Calculated properties

* β-yttrium trifluoride, C at the Y position: r²SCAN nearest-neighbor C-F distance (charge state -3) 1.31 Å, off-center distance of the C dopant, charge state -3 2.05 Å, nearest-neighbor C-F distance (charge state -4) 1.38 Å, off-center distance of the C dopant, charge state -4 2.31 Å, nearest-neighbor C-F distance (charge state -5) 1.63 Å, off-center distance of the C dopant, charge state -5 3.81 Å
* low quartz (silicon dioxide), Ge–Na defect pair (Ge_Si–Na_i), charge 0, spin 1/2, about C1 symmetry, nucleus: O with 1 Si at 1.60 Å, 1 Ge at 1.91 Å and 1 Na at 2.41 Å, 1.91 Å from the atom with the most spin: r2SCAN on HSE06 geometries (remark: this charge is never the stable one) CQ(¹⁷O) 4.05 MHz, Voronoi spin population of the atom 0.177 electrons
* CH4 adsorbed on (100)-oriented, Co/Si-terminated CoSi after prior adsorption of 6.8 CH3 per nm², cell cross-section 1.17 nm^2: optB88-vdW//rev-vdW-DF2 (remark: the same calculation in rev-vdW-DF2 missed its lab check on clean surfaces) chemisorption or physisorption energy (negative if bound) -0.24 eV, coverage-induced change in adsorption energy from the clean surface (positive if weaker) 0.00 eV
* a-InZnO (In:Zn = 1:3), O atom (neighbours Zn at 1.95 Å (which has 4 O), In at 2.09 Å (5 O), In at 2.16 Å (6 O), In at 2.32 Å (6 O)), pristine, quenched model 7: LAK ΔSCF on r2SCAN geometries (remark: not checked against measurements; a learned potential made the glass) XPS chemical shift ΔEb of the O 1s level relative to its mean in the defect-free film 0.21 eV
* CH2 adsorbed on a (111) iridium surface already carrying 1.9 ethylcyclopentadienyl ligands per square nanometer, cell cross-section 1.61 nm^2: r2SCAN+rVV10//rev-vdW-DF2 (remark: the same calculation in rev-vdW-DF2 missed its lab check on clean surfaces; an adsorbed state may be short-lived) ΔEf [CH4(g)/H2(g) reference] 0.77 eV
* bare anatase TiO2 (001) slab, etch step CCl4(g) → CCl3 (near the surface, with no covalent bond to it) + Cl (on 1 Ti), with the surface's Ti-O and Ti-O parted, where the CCl3 is held as a cation (CCl4 breaking its C-Cl bond), 1.28 nm^2 surface supercell: r2SCAN+rVV10 (remark: the surface is metastable, as it has a lower form) zero-point correction to the adsorption energy before reaction 0.02 eV, ZPE correction to the reaction energy (separated reactants → product) 0.04 eV
* N on O's site with added H near the interface of amorphous HfO2 on amorphous InGaZn4O7, 2.7 Å into the amorphous InGaZn4O7 from interface 1: TASK (remark: one site in one model; the passivant doesn't stay bonded at the defect; includes a wider rearrangement of the stack; an unsure charge correction; its depth differs with its charge; the same calculation in HSE06 missed its lab check) thermodynamic transition level ε(+5/0) relative to the valence band maximum of amorphous InGaZn4O7 1.09 eV
* zinc-blende CdTe [F-43m], Cl on Te's site next to interstitial H, charge 0: r²SCAN (remark: such values missed their lab check, which had only other elements) mean initial-state Te 3d binding energy shift of 2 atoms at 4.6 Å from the defect centre, relative to the pristine crystal 0.09 eV, mean initial-state Te 3d binding energy shift of 4 atoms at 5.1 Å from the defect centre, relative to the pristine crystal -0.01 eV, mean initial-state Cd 3d binding energy shift of 2 atoms at 5.1 Å from the defect centre, relative to the pristine crystal -0.06 eV
* gaseous SnFBr2, name: dibromofluorotin: binary-encounter-Bethe (BEB) theory on G0W0 levels//ωB97X-D3(BJ) (remark: not checked against measurements) electron kinetic energy at the ionisation cross-section peak (E_peak) 66 eV
* Co/Ru(0001) (single adatom, B step, triangular microfacet): r2SCAN+rVV10 (remark: this method missed its lab check on barriers; the program warned about an electronic state; the slab's magnetism may be an artefact) hop barrier on the terrace at the top of the step 0.206 eV, hopping activation energy along the base of the step 0.521 eV, downhill hopping barrier across the step, from the upper edge 0.625 eV, Ehrlich–Schwoebel barrier for hopping (step-descent saddle energy minus terrace saddle energy) 0.552 eV, step-down diffusion barrier via atomic exchange, relative to the upper-edge site 0.792 eV, Ehrlich-Schwoebel (ES) barrier, exchange mechanism, as descent saddle minus terrace saddle 0.719 eV
* GaMe3 adsorbed on Si(111), with one F on each top Si atom, 0.87 intact molecules per nm²: rev-vdW-DF2//r2SCAN+rVV10 (remark: not checked against measurements; an idealized termination) E_slab+ads − E_slab − E_ads,free -0.29 eV
* alpha-quartz GeO2 [P3121], Pt migration by the interstitial mechanism, path: the lowest for long-range travel along one line, charge +2: r²SCAN (remark: not checked against measurements) migration energy barrier 1.04 eV